AuCuO (space group Cmme), substitutional lead on the copper site, 1 in 8 by DFT (PBEsol) → unit-cell parameter c 4.375 angstrom, average distance from the dopant site to its 2 nearest neighbors 2.366 angstrom